DFT results

1. a-SiO2 slab with 4.1 surface OH per nm², reaction O-[C3H9Si]* + GaCl3 → O-GaCl2* + [C3H9Si]Cl at a full inhibitor layer of (dimethylamino)trimethylsilane (bound by SiMe3(NMe2) + H* → SiC3H9* + C2H7N; 2.8 per nm²), 1.45 nm² surface unit cell: r2SCAN+rVV10 (remark: one patch of a glass that a learned potential made; the slab has a lower form) net Bader charge of the reacting O atom at the TS -1.53 e, net Bader charge of the reacting Si atom at the TS 2.84 e, net Bader charge of the reacting Ga atom at the TS 1.73 e, net Bader charge of the reacting Cl atom at the TS -0.61 e